| Compound | Case | Functional | Remark | Reaction threshold energy from thermochemistry at 0 K [eV] |
|---|---|---|---|---|
| the gas-phase dissociative ionization e⁻ + CF3CH2OH → CF3CHOH⁺ + H + 2 e⁻ | parent molecule: 2,2,2-trifluoroethanol | CCSD(T)//ωB97X-D3(BJ) | - | 12.29 |
| polar dissociation of an isolated NHF2 molecule to NF2⁺ and H⁻ by electron impact | - | PBE0-D3(BJ)//ωB97X-D3(BJ) | not checked against measurements | 14.03 |
| gas-phase dissociative electron attachment e⁻ + MgMe2 → MgMe⁻ + CH3 | - | CCSD(T)//ωB97X-D3(BJ) | not checked against measurements | 1.81 |
| gas-phase dissociative ionization e⁻ + AlH3(NCMe) → AlH3⁺ + MeCN + 2 e⁻ | NCMe: acetonitrile | r2SCAN-D4//ωB97X-D3(BJ) | not checked against measurements | 11.13 |